Computed values

Calculations on Ga₃In₂N₃As₂ (space group Cm, no. 8) with PET-OMAD-S (machine-learned potential) yield an atomic volume of 17 A^3/atom.

With HSE06, we obtain for a (110) film of Au₄MnY (approximately 8 Å thick) a DOS within ~0.2 eV of E_F of 0.414 states/eV per atom, a near-E_F spin polarization of -27.96 % and a max. atomic spin moment m_s of 4.558 μ_B.

Calculations on In₄Hf₃ (space group P4/mbm, no. 127) with r²SCAN yield an atomic volume of 23 A^3/atom.

Calculations on tetragonal Na₃SbS₄ (space group P-42₁c, no. 114) with PBEsol yield a calculated energy band gap of 1.8 eV.